{"formula": "SiO₂(101) (α-cristobalite, 4.9 single silanols/nm²)", "case": "band of the symmetric Si-O stretch of O bonded to two Si (mixed with the motion of the slab's own bonds; skeletal bend at Si bonded to C and three O; one mode per cell) at the reacting site after the step O-H* + SiPh(OMe)3 → O-SiPh(OMe)2* + MeOH, 1.6 nm² per periodic cell", "xc": "DFT (PBEsol)", "remark": "such values missed their lab check in r2SCAN+rVV10; the product may have lower forms; less sure, as it couples to atoms that were held", "harmonic wavenumber [cm-1]": 732}
{"formula": "β-Si₃N₄(0001) with surface densities of 6.0 nm⁻² for NH₂ and 6.0 nm⁻² for NH", "case": "band of the N-H stretch of weakly hydrogen-bonded NH bonded to two Si (one mode per cell) at the reacting site after the step N-H* + Si(nPr)Cl3 → N-Si(nPr)Cl2* + HCl, 1.5 nm² per periodic cell", "xc": "r2SCAN+rVV10", "remark": "such values missed their lab check in r2SCAN+rVV10; the product may have lower forms", "harmonic wavenumber [cm-1]": 3461, "harmonic wavenumber with D in place of H [cm-1]": 2528}
{"formula": "(110)-oriented silicon with hydrogen surface termination outside the reaction site", "case": "band of the bend of H bonded to two Si (one mode per cell) at the reacting site after the step SiH2CH3* → SiH* + CH4(g) (at two bonded surface atoms (Si-SiH2CH3 and Si-H)), 1.3 nm² per periodic cell", "xc": "rev-vdW-DF2", "remark": "the product may have lower forms", "harmonic wavenumber [cm-1]": 650}
{"formula": "monoclinic HfO₂", "case": "strontium-for-hafnium substitution adjacent to a silicon-for-hafnium substitution, charge -2, C1 symmetry, local vibrational mode: the 2nd highest of 3", "xc": "RPBE at r2SCAN's lattice", "remark": "its lab check passed, but had no case like this", "harmonic wavenumber [cm-1]": 869}
{"formula": "hydroxylated alpha-Al₂O₃ (0001) carrying 15.3 × 10¹⁴ bridging OH/cm²", "case": "band of the rock of CH3 bonded to C (the lower in wavenumber of 2 such; 2 modes per cell) at the reacting site after the step O-H* + Hf(MeCp)2Me(OMe) → O-Hf(MeCp)2(OMe)* + CH4, 1.4 nm² per periodic cell", "xc": "r2SCAN+rVV10", "remark": "such values missed their lab check in r2SCAN+rVV10; the product may have lower forms", "harmonic wavenumber (intensity-weighted mean) [cm-1]": 991, "harmonic wavenumber with D in place of H [cm-1]": 777}